[r2SCAN+rVV10] Y adatom on free-standing DV-graphene with 4 rim C atoms exchanged for O, in its most strongly bound position: distance from the sheet's mid-plane = 0.22 Å, Bader charge of Y = 2.14 e, Hirshfeld moment of Y = 0.00 μB, net spin moment = 0 μB, shortest Y-O distance = 2.15 Å, shortest Y-C distance = 2.45 Å
[r2SCAN+rVV10] one Re atom on a freestanding ML h-BN membrane with a tetra-vacancy (B site and its three nearest-neighbour sites empty), transition-state structure for through-plane migration across the sheet (remark: the path didn't fully converge): distance from the sheet's mid-plane = 0.02 Å, Bader charge of Re = 0.37 e, Hirshfeld moment of Re = 2.75 μB, net spin moment = 3 μB, shortest Re-B distance = 2.41 Å, deformation energy of the sheet = 4.21 eV
[r2SCAN+rVV10] one Mo atom on free-standing graphene with a divacancy whose 4 rim atoms are replaced by O, at its deepest site (remark: a lower state that displaces an atom of the sheet isn't counted): distance from the sheet's mid-plane = 0.03 Å, Bader charge of Mo = 1.73 e, Hirshfeld moment of Mo = 1.54 μB, net spin moment = 2 μB, shortest Mo-O distance = 1.94 Å, shortest Mo-C distance = 1.97 Å
[r2SCAN+rVV10] single Ag atom on suspended 1H-MoS2 monolayer with a 21.8° 5-7 tilt grain boundary having S-S bonds, adsorbed state, relaxed (remark: this method missed its lab check): distance from the sheet's mid-plane = 3.12 Å